Computed values

| formula | symmetry | system | functional | remark | result |
|---|---|---|---|---|---|
| orthorhombic Ta3NbP4 | #44 | neutral missing niobium atom (v_Nb), 32-atom simulation cell, with respect to the elemental phases | r2SCAN+SOC | doubtful: it includes the strain energy of another functional's geometry | ΔE_f 4.82 eV |
| ZrTa5Al2C4 | P-3m1 | W substituting for Ta (site 3 of 3), 1 in 20 | r2SCAN | - | length of lattice vector a 3.120 Å; c-axis length 19.23 Å; average bond length at the dopant site (6 nearest neighbors) 2.204 Å; atomic volume change ΔΩ/Ω_0 -0.284 % |
| tetragonal MgCo2B2 | #139 | (100) slab, d_slab = 6.9 Å | PBEsol | - | work function Φ 4.52 eV |
| tetragonal Fe4IrCoSi2 | #115 | neutral missing iridium atom (v_Ir), calculated in a cell of 32 atoms | r2SCAN | - | electronic density of states near the Fermi level (within about 0.4 eV) 0.556 states/eV per atom; spin polarization around the Fermi energy -21.54 %; net spin magnetic moment per cell 40.1 μB; largest local magnetic moment (spin contribution) 2.918 μB |
| monoclinic BaTiAs2O8 | #12 | neutral missing oxygen atom (v_O) (site 2 of 3), calculated in a cell of 36 atoms | r2SCAN | - | average outward relaxation of the first-neighbor shell around the defect -0.204 Å; max. displacement of host atoms 0.360 Å |
| triclinic Ga4Al3As7 | #1 | - | r2SCAN | - | computed max. energy gap near E_F 1.669 eV; computed energy separation between the highest filled and lowest empty states 1.669 eV |
| tetragonal Co2PtNi | #123 | - | r2SCAN | - | electronic density of states near the Fermi level (within about 0.4 eV) 0.796 states/eV per atom; spin polarization around the Fermi energy -65.70 %; largest local magnetic moment (spin contribution) 2.096 μB |
| hexagonal CaNb6Sn6 | #191 | lead incorporated on the tin sublattice (Pb_Sn) (site 2 of 3), site fraction 1/18 | r2SCAN | - | substitutional energy 0.49 eV |
| monoclinic Cd2Sn2PSb3 | #5 | neutral missing cadmium atom (v_Cd), calculated in a cell of 32 atoms | HSE06 | - | computed max. energy gap near E_F 0.270 eV; computed energy separation between the highest filled and lowest empty states 0.000 eV |
| AgIn3 | Pm-3m | Mg substituting for In (10-fold site), 1 in 18 | MS0 | doubtful | electronic density of states near the Fermi level (within about 0.4 eV) 0.394 states/eV per atom |
| orthorhombic Ga2NP | #26 | (110) slab, d_slab = 9.1 Å | r2SCAN | - | computed E_g^dir 1.845 eV |
| YZnPS | - | neutral phosphorus antisite on the sulfur site (P_S) in a sheet, calculated in a cell of 32 atoms | r2SCAN | doubtful: differences from other cells or methods may come from unequal k-meshes, smearings or other settings | largest local magnetic moment (spin contribution) 0.524 μB |
| rhombohedral Pt3AuSb8 | #148 | (0001) slab, d_slab = 7.5 Å | r2SCAN | - | work function Φ 4.75 eV |
| orthorhombic Tl2HgSe2 | #55 | - | PBEsol | - | hole conductivity effective mass (directional harmonic mean) 0.965 m0; Hill-averaged shear modulus G_H 6.80 GPa; Young's modulus (Voigt–Reuss–Hill average) 18.28 GPa; polycrystalline Poisson's ratio ν (Hill average) 0.344; isotropic aggregate V_P 1.807 km/s; v_t (polycrystal) 0.882 km/s |
| Hf2TiTe6 | - | sheet | HSE06 | doubtful | electronic density of states near the Fermi level (within about 0.4 eV) 0.186 states/eV per atom |
| orthorhombic Ba4SrCaN2Bi2 | #65 | - | r2SCAN | - | volume per atom 31.6 Å^3/atom |
| tetragonal CaLa2Zn | #123 | neutral nitrogen interstitial defect (N_i), 32-atom simulation cell, with respect to the elemental phases | PBEsol | - | ΔE_f -2.69 eV |
| trigonal Mn2FeC6N6 | #162 | neutral missing nitrogen atom (v_N), 30-atom simulation cell, with respect to the elemental phases | PET-OMat-S (machine-learned potential) | - | ΔE_f 3.74 eV |
| SnGe3Si10 | R3m | In substituting for Si (site 7 of 10), 1 in 30 | PBEsol | - | substitutional energy 0.92 eV |
| monoclinic KRhSe2 | #12 | - | r2SCAN | - | volume per atom 23.1 Å^3/atom |
| SrAg2GeSi | I4mm | (100) surface, 4.4 Å film | PBEsol | - | electronic density of states near the Fermi level (within about 0.2 eV) 0.648 states/eV per atom |
| tetragonal Be12Pd | #139 | cadmium incorporated on the palladium sublattice (Cd_Pd), site fraction 1/4 | HSE06 | - | substitutional energy 3.69 eV |
| tetragonal Zr4RhGe | #97 | (100) slab, d_slab = 13.1 Å | r2SCAN | - | E_surf 2.06 J/m^2 |
| Fe3Pt4PdNi4 | Pm | neutral Pt-on-Ni antisite (next to 4 Fe, 2 Ni, 2 Pd and 4 Pt), 24-atom cell, from the pure elements | r2SCAN | - | ΔE_f 0.00 eV |
| orthorhombic RbAgO2 | #63 | (100) slab, d_slab = 9.3 Å | HSE06 | - | IP 4.81 eV |
| Ba3CaAu2O4Cl2 | Pm | - | PBEsol | - | volume per atom 23.4 Å^3/atom |
| trigonal FePb2C6N6 | #147 | ultrathin sheet, 2L | TASK | - | IP 4.41 eV |
| tetragonal FeCo5Zn2 | #139 | (100) slab, d_slab = 9.8 Å | r2SCAN | doubtful: it includes the strain energy of another functional's geometry | E_surf 2.15 J/m^2 |
| orthorhombic NbCuSn | #62 | (001) slab, d_slab = 11.8 Å | HSE06 | - | electronic density of states near the Fermi level (within about 0.2 eV) 0.338 states/eV per atom |
| B-type Sc2O3 | C2/m | Y substituting for Sc (site 2 of 3), 1 in 18 | PBEsol | - | substitutional energy 0.09 eV |
| monoclinic Zr2Pt2Ga | #15 | (100) slab, d_slab = 8.8 Å | HSEsol | - | electronic density of states near the Fermi level (within about 0.2 eV) 0.456 states/eV per atom |
| Co5IrPd6 | Cm | close pair | HSE06 | doubtful: it includes the strain energy of another functional's geometry | pair interaction energy (negative = attractive) -0.188 eV |